Calculations on SiCl3 in R-3 (under 6 GPa) with HSE06+D3 yield a ΔV/V_0 of -29.54 %. With DFT-r2SCAN, we obtain for Ba3FeBi2O9 in P-3m1 (under 6 GPa) a ΔV/V_0 of -4.007 %. With DFT-r2SCAN, we obtain for SnGeSi4 in P3m1 (under 2 GPa) a ΔV/V_0 of -2.362 %. Calculations on Co4PtNi in P6/mmm (under 12 GPa) with DFT-r2SCAN yield a ΔV/V_0 of -4.875 %.